Calculated properties

bixbyite indium sesquioxide (Ia-3), complex formed by a N-on-O substitution and a Ti-on-In substitution, charge 0, C1 symmetry, local vibrational mode: the highest of 3, mainly a stretch of Ti-N / r²SCAN (remark: its lab check passed, but had no case like this; the structure may be metastable in r2SCAN) / harmonic vibrational wavenumber: 769 cm⁻¹ / localised-mode wavenumber in the harmonic approximation for ¹⁵N rather than ¹⁴N on the defect's N site: 749 cm⁻¹ / harmonic frequency with ⁴⁶Ti substituted for ⁴⁸Ti on one Ti atom 1.85 Å from the defect's N: 770 cm⁻¹
amorphous gallium zinc oxide with an atomic Ga:Zn ratio of 5:1, O atom (bonded to 2 Ga and 2 Zn; 3.74 Å from the defect) at an O vacancy holding two H (charge 0; as two H on metals; the missing O was bonded to 3 Ga; nearest metals Ga at 1.8 Å, Ga at 2.1 Å, Ga at 2.2 Å, Ga at 3.1 Å and Zn at 3.4 Å) / r²SCAN (remark: such values missed their lab check; a learned potential made the glass; the sign means little, as η is near 1) / ¹⁷O quadrupole coupling constant (C_Q): -2.67 MHz / EFG tensor asymmetry: 0.93
α-cristobalite SiO2(101) with a single-silanol density of 4.9 nm⁻², reaction Sn-O-H* + SiH(NMe2)3 → Sn-O-SiH(NMe2)2* + HNMe2 (next cycle's ligand exchange; following O-H* + SnCl4 → O-SnCl3* + HCl and then O-SnCl3* + H2O → O-SnCl2(OH)* + HCl and then O-SnCl2(OH)* + H2O → O-SnCl(OH)2* + HCl and then O-SnCl(OH)2* + H2O → O-Sn(OH)3* + HCl; the grafted Sn is bonded to one O and one OH of the surface), simulation box cross-sectional area: 1.63 nm2 / transition-state theory on rev-vdW-DF2//r²SCAN+rVV10 (remark: r2SCAN+rVV10 missed its lab check on barriers; a lower path may exist; the barrier may be largely the molecule's release from another site; the starting surface has a lower form) / log10 k for the surface reaction of the adsorbed reactant (k in s⁻¹, 100 °C): 6.0 / log10 k for the surface reaction of the adsorbed reactant (k in s⁻¹, 200 °C): 7.5 / log10 k for the surface reaction of the adsorbed reactant (k in s⁻¹, 300 °C): 8.4 / log10 k for the surface reaction of the adsorbed reactant (k in s⁻¹, 400 °C): 9.1
HfO2 (hafnium dioxide), primary knock-on oxygen atom, m-phase (baddeleyite), a < b < c, β = 99°, 3 hafnium neighbours, supercell of 192 atoms at 0 K, launched along [1 -0.98 0.34], 17° from pointing at a bonded neighbour, closest approach of the path line 0.6 Å to the Hf atom 2.0 Å ahead / r²SCAN molecular dynamics (remark: the pseudopotentials are a few % off in the closest collision) / max. PKA displacement (E_PKA = 39.1 eV): 3.68 Å / max. PKA displacement (E_PKA = 42.8 eV): 5.46 Å
interstitial phosphorus just below the Si/Ti-terminated (210) surface of TiSi, axes b < c < a, 1.0 P atoms/nm², most stable site 2.15 to 4.3 Å deep / RPBE on rescaled rev-vdW-DF2 geometries (remark: the same calculation in rev-vdW-DF2 missed its lab check on pure metals; metastable, as a structure with a displaced host atom lies over 1 eV lower) / formation energy of absorbed P from gas-phase PH3 with 3/2 H2(g) as by-product (negative means exothermic): 2.44 eV / relative energy vs. surface P: 3.13 eV
AlN(10-10) passivated with one NH2 group on every outermost Al and one H atom on every outermost N, band of the scissor of NH2 bonded to Al (mixed with the scissor of NH2 bonded to Hf; 4 modes per cell) at the reacting site before the step N-H* + N-Hf(NH2)3* → (N)2Hf(NH2)2* + NH3 (earlier: HfCl4 binds at N-H and loses Cl as HCl, then NH3 replaces the grafted group's Cl with NH2, releasing HCl (three times)), computational cell 0.9 nm² in area / r²SCAN+rVV10 / assigned motion's contribution to the vibrational band: 75 %
amorphous indium gallium oxide with an atomic In:Ga ratio of 1:5, O atom (bonded to 1 In and 3 Ga; to 1 In and 2 Ga without the defect; 3.96 Å from the defect) at interstitial H (charge -1; as H on metal; nearest metals Ga at 1.5 Å, Ga at 2.6 Å, Ga at 2.7 Å, In at 2.8 Å and Ga at 3.1 Å) / r²SCAN (remark: not checked against measurements; a learned potential made the glass; usually not the lowest form at this charge; includes a lasting rearrangement of the glass; without the cell's charged background, about 0.2 eV higher per unit of positive charge; with the core hole its sign may differ) / initial-state ΔBE(O 1s) vs. the O mean in the defect-free film: 0.22 eV / O 1s binding energy shift in the initial-state approximation, relative to the same atom without the defect: 0.31 eV
Pt2Al3 (P-3m1), free-standing 0.76 nm diameter [2-1-10] nanowire, 12 atoms per repeat, as Al7Pt5 / PBEsol on rescaled r²SCAN geometries / N(E_F): 0.440 states/(eV atom)
layered hexagonal phase of ZnO containing sodium at 8.33% and scandium at 8.33% of the cation sites, constrained to stay flat, relaxed lattice parameters and positions (zero stress), one Zn40Na4Sc4O48 SQS, no configurational averaging / HSE06 on r²SCAN+rVV10 geometries (remark: not checked against measurements) / total energy difference with respect to the wurtzite phase: 70.8 meV per formula unit
[Pb(C2H4NO2)(OH)(H2O)] dissolved in water, distorted seesaw, singlet, ligand bound by 1 amine N and 1 carboxyl O; ligand, in any protonation state: glycinate / ωB97M-V/SMD//B3LYP-D4 with no outer waters / highest occupied MO energy: -9.529 eV / LUMO eigenvalue (state may have diffuse character): 0.782 eV / implicit-solvent free energy of solvation: -188.3 kJ mol⁻¹ / total dipole moment: 15.29 D
gaseous ZrCp2Cl, name: chlorobis(cyclopentadienyl)zirconium / G0W0@ωB97X-D3(BJ)//ωB97X-D3(BJ) (remark: not checked against measurements) / E_B of occupied level 1 (numbered from the HOMO, degenerate levels grouped): 6.1 eV / E_B of occupied level 2 (numbered from the HOMO, degenerate levels grouped): 8.7 eV / E_B of occupied level 3 (numbered from the HOMO, degenerate levels grouped): 9.1 eV / E_B of occupied level 4 (numbered from the HOMO, degenerate levels grouped): 9.5 eV / E_B of occupied level 5 (numbered from the HOMO, degenerate levels grouped): 10.6 eV / E_B of occupied level 6 (numbered from the HOMO, degenerate levels grouped): 10.8 eV
Ba-doped m-Hf0.5Zr0.5O2 (P21/c), 6.25 cat% Ba, with 3.12% compensating O vacancies, film constrained in plane to the (001) net of the polar phase, biaxially strained by +2%, own lowest-energy orientation, alloy modeled by one Hf15Zr15Ba2O62 SQS / r²SCAN+rVV10 (remark: not checked against measurements) / relative energy (polar Pca2_1 film = 0): -23.2 meV per formula unit